Computed values

## BMn₂O₄ (Pnma)
r2SCAN+U results
remark: the magnetic order is undecided
net moment: 0.00 μB/atom

## BeRbSb (I4/mmm)
DFT (r2SCAN) results
net moment: 0.00 μB/atom

## F₆GaRh (R32)
DFT (r2SCAN) results
net moment: 0.00 μB/atom

## Tl2MoSe4 (P21/c)
DFT (r2SCAN) results
net moment: 0.00 μB/atom

## BaSrY2S5 (P21/m)
DFT (r2SCAN) results
net moment: 0.00 μB/atom

## BaCu₃O₄ (P2/m)
r2SCANh results
net moment: 0.00 μB/atom

## Al₈Cr₄Nb (I4/mmm)
DFT (r2SCAN) results
net moment: 0.00 μB/atom

## CdInSb₂Sr (R3̄m)
r2SCAN+rVV10 results
net moment: 0.00 μB/atom

## WCu3As4 (P63/mmc)
r2SCAN+rVV10 results
net moment: 0.00 μB/atom

## N₄SiTi₂ (Imma)
DFT (r2SCAN) results
net moment: 0.00 μB/atom

## BiNbO₅ (P2)
r2SCAN+rVV10 results
remark: the magnetic order is undecided
net moment: 0.09 μB/atom

## LaN₆NbTa₂ (Pnma)
hybrid DFT (HSE06) results
net moment: 0.00 μB/atom